CdZnO$_{2}$ (I-42d) | HSE | average volume per atom 14 Å³ per atom
K₂SrZnBi₂ (I4̄m2, no. 119) | HSE | average volume per atom 43 Å³ per atom
YCdGe (I4/mmm) | r²SCAN | average volume per atom 22 Å³ per atom
SrCdBi2 (I4/mmm) | GGA-PBE | average volume per atom 32 Å³ per atom